Computed values

Ag$_{5}$CuAl$_{4}$ in Pm, Au substitutional on Ag ($\mathrm{Au_{Ag}}$) (site 4 of 5), 1 in 20
functional: r2SCAN
DOS within ~0.4 eV of E$_{F}$: 0.251 states/eV per atom

Ca2MnAlO5 in Ima2
functional: r2SCAN+rVV10
DOS within ~0.4 eV of E$_{F}$: 0.072 states/eV per atom
electron spin polarization in an energy window around E$_{F}$: 100 %
largest atomic spin magnetic moment: 3.470 μB

RhGa3 in P42/mnm
functional: r2SCAN+SOC
DOS within ~0.4 eV of E$_{F}$: 0.218 states/eV per atom

HfPt$_{2}$NiSi$_{4}$ in Pm, neutral vacancy on the Hf sublattice ($\mathrm{V_{Hf}}$), 32-atom cell
functional: r2SCAN
DOS within ~0.4 eV of E$_{F}$: 0.308 states/eV per atom

V$_{3}$Cr$_{5}$ in Cmmm, Nb substitutional on vanadium ($\mathrm{Nb_{V}}$) (site 1 of 2), 1 in 12
functional: TM
DOS within ~0.4 eV of E$_{F}$: 0.802 states/eV per atom

Pt$_{2}$AuZn in P4/mmm
functional: LDA
DOS within ~0.4 eV of E$_{F}$: 0.434 states/eV per atom

Zr4GaSb in P4/mcc, neutral Ga vacancy, 24-atom cell
functional: PBEsol
DOS within ~0.4 eV of E$_{F}$: 0.731 states/eV per atom

Sc4SiTe3 in P2/c
functional: PBEsol
DOS within ~0.4 eV of E$_{F}$: 0.440 states/eV per atom

Ba$_{3}$SrAg in Pm$\bar{3}$m, Pd substitutional on Ag ($\mathrm{Pd_{Ag}}$), 25% Pd
functional: HSE06
DOS within ~0.4 eV of E$_{F}$: 0.888 states/eV per atom

Ba$_{2}$SrReO$_{6}$ in C2/m, neutral Cu at an interstitial site ($\mathrm{Cu_{i}}$), 30-atom cell
functional: r2SCAN+rVV10
DOS within ~0.4 eV of E$_{F}$: 0.253 states/eV per atom

NiV2Se6 in C2/m, S substituting for Se (site 2 of 3), 1 in 18
functional: rVV10
DOS within ~0.4 eV of E$_{F}$: 0.388 states/eV per atom

Mg$_{2}$La$_{3}$In$_{4}$ in C2/m, neutral vacancy on the La sublattice ($\mathrm{V_{La}}$) (site 2 of 2), 36-atom cell
functional: HSEsol
DOS within ~0.4 eV of E$_{F}$: 0.531 states/eV per atom

HfTa$_{5}$Mo$_{6}$ in Immm, neutral vacancy on the Ta sublattice ($\mathrm{V_{Ta}}$) (site 3 of 3), 24-atom cell
functional: r2SCAN
DOS within ~0.4 eV of E$_{F}$: 0.953 states/eV per atom

C49 titanium disilicide
functional: MS-PBEl
DOS within ~0.4 eV of E$_{F}$: 0.271 states/eV per atom

tetragonal yttrium dicarbide, Ge substitutional on C ($\mathrm{Ge_{C}}$), 1 in 16
functional: HSE06
DOS within ~0.4 eV of E$_{F}$: 0.227 states/eV per atom

Ni$_{3}$Cu$_{4}$ in I4/mmm
functional: r2SCAN+rVV10
DOS within ~0.4 eV of E$_{F}$: 0.765 states/eV per atom
electron spin polarization in an energy window around E$_{F}$: -37.85 %
largest atomic spin magnetic moment: 0.676 μB

V-phase Sc$_{2}$AlSi$_{2}$, Tl substitutional on Al ($\mathrm{Tl_{Al}}$), 1 in 6
functional: HSE06
DOS within ~0.4 eV of E$_{F}$: 0.289 states/eV per atom

Ni3Ti-type ZrPd$_{3}$
functional: optB88-vdW
DOS within ~0.4 eV of E$_{F}$: 0.211 states/eV per atom

Ti$_{2}$WGe$_{2}$ in P4/mbm
functional: LDA
DOS within ~0.4 eV of E$_{F}$: 0.466 states/eV per atom

Fe$_{7}$Pt in Im$\bar{3}$m, neutral vacancy on the Fe sublattice ($\mathrm{V_{Fe}}$) (next to 8 Fe), 32-atom cell
functional: GAM
DOS within ~0.4 eV of E$_{F}$: 0.705 states/eV per atom
electron spin polarization in an energy window around E$_{F}$: -62.84 %
M$_{tot}$ per cell: 78.13 μB
largest atomic spin magnetic moment: 2.957 μB

Ba$_{2}$La$_{4}$Sb$_{3}$O$_{2}$ in I4/mmm, neutral O self-interstitial ($\mathrm{O_{i}}$), 33-atom cell
functional: r2SCAN+D3(BJ)
DOS within ~0.4 eV of E$_{F}$: 0.334 states/eV per atom

Co$_{3}$Ni$_{4}$ in I4/mmm, Zn substitutional on Co ($\mathrm{Zn_{Co}}$) (next to 4 Co and 8 Ni), 16.7% Zn
functional: PBEsol
DOS within ~0.4 eV of E$_{F}$: 1.258 states/eV per atom
electron spin polarization in an energy window around E$_{F}$: -58.73 %
M$_{tot}$ per cell: 12.3 μB
largest atomic spin magnetic moment: 1.702 μB

Ba$_{2}$TaRuO$_{6}$ in Cmmm, Cl substitutional on O ($\mathrm{Cl_{O}}$) (next to 2 Ru), 1 in 18
functional: PBEsol
remark: doubtful: it relaxed to a cell whose proportions differ from the given one's by over 8%
DOS within ~0.4 eV of E$_{F}$: 0.245 states/eV per atom
electron spin polarization in an energy window around E$_{F}$: -11.72 %
M$_{tot}$ per cell: 2.055 μB
largest atomic spin magnetic moment: 0.667 μB

LaScGa$_{2}$ in P4/mmm
functional: HSE06
DOS within ~0.4 eV of E$_{F}$: 0.452 states/eV per atom
polycrystalline shear modulus in the Voigt-Reuss-Hill approximation: 37.79 GPa
Hill Young's modulus E$_{H}$: 95.51 GPa
elastic constant C$_{11}$: 87.51 GPa
elastic constant C$_{12}$: 60.68 GPa
elastic constant C$_{13}$: 48.28 GPa